Calculated properties

CaMn2SbBi in No. 156 by DFT (LDA) -> lattice parameter a 4.241 Å, lattice parameter c 7.512 Å, theoretical density 6.821 g/cm3, mean nearest-neighbour distance 2.662 Å, shortest center-to-vertex distance in the Ca coordination polyhedron 3.085 Å, longest Ca–X distance (X = first-shell neighbor) 3.155 Å
LaYTa2O8 in No. 3 by DFT (PBE) -> lattice parameter a 5.243 Å, cell length b 5.668 Å, lattice parameter c 5.426 Å, theoretical density 7.440 g/cm3, mean nearest-neighbour distance 2.005 Å, interaxial angle β in the conventional cell 96.65 deg